crystal & symmetry & case & experiment & theory & remark & E$_{surf}$ [J m-2] \\
\hline
PbSn$_2$SSe$_2$ & P$\bar{3}$m1 & (10$\bar{1}$0) face, 14.5 Å film & - & PBE+SOC & doubtful: it includes the strain energy of another functional's geometry & 0.26 \\
NaBiTe$_2$ & R3m & (11$\bar{2}$0) face, 5.2 Å film & - & DFT-LDA & doubtful: it includes the strain energy of another functional's geometry & 0.25 \\
MoRh & P$\bar{6}$m2 & (11$\bar{2}$0) face, 6.9 Å film & - & PET-OMat-S (machine-learned potential) & - & 2.54 \\
TaNb$_2$C$_3$ & Immm & (001) face, 19.0 Å film & - & GGA-PBE & - & 2.99 \\
CoCuSn2 & P-3m1 & (11-20) surface, 7.9 Å film & - & DFT-LDA & doubtful: it includes the strain energy of another functional's geometry & 1.42 \\
CoNiAl$_2$ & P4/mmm & (110) face, 6.1 Å film & - & DFT-LDA & doubtful: it includes the strain energy of another functional's geometry & 2.32 \\
zinc blende gallium(III) phosphide & - & (110) face, 15.6 Å film & surface energy = 1.9 J/m² (zinc-blende, (110) face) & GGA-PBEsol & - & 0.87 \\
InAlAs$_2$ & P$\bar{3}$m1 & (10$\bar{1}$0) face, 6.7 Å film & - & r²SCAN & - & 0.57 \\
dicesium trisulfide (Cs$_2$S$_3$) & Cmc2$_1$ & (100) face, 15.1 Å film & - & r²SCAN & - & 0.20 \\
LiSc$_2$Ga$_2$ & P4/mbm & (100) face, 13.7 Å film & - & PET-MAD-S 1.6 (machine-learned potential) & - & 1.45 \\
MnP-type NiSi & Pnma & (001) surface, 5.6 Å film & - & r²SCAN+rVV10 & doubtful: it includes the strain energy of another functional's geometry & 2.27 \\
L11 NiCu & - & (10$\bar{1}$0) face, 5.7 Å film & - & PET-OMat-S (machine-learned potential) & - & 2.07 \\